Simulation summary

[PBEsol] ScAl4GaN6 in Cm: enthalpy of formation = -1.25 eV/atom
[PBE] rhombohedral TlInP2 in R3m, rhombohedral: enthalpy of formation = -0.02 eV/atom
[LAK] rhombohedral YLuSc2O6 in R3, rhombohedral (remark: doubtful: it includes the strain energy of another functional's geometry): enthalpy of formation = -3.79 eV/atom
[SevenNet-0 (machine-learned potential)] monoclinic SnHfGeSiO8 in P2, monoclinic: enthalpy of formation = -2.27 eV/atom
[PBEsol] hexagonal Zr6CoInSb in P-62m, hexagonal: enthalpy of formation = -0.45 eV/atom
[r2SCAN] monoclinic NbW3Se7S in Pm, monoclinic (remark: doubtful: it includes the strain energy of another functional's geometry): enthalpy of formation = -0.61 eV/atom
[WC] orthorhombic HfTiV2O8 in Immm, orthorhombic (remark: doubtful: it includes the strain energy of another functional's geometry): enthalpy of formation = -2.93 eV/atom
[PBE] monoclinic Sc3In2N5 in C2/m, monoclinic: enthalpy of formation = -0.99 eV/atom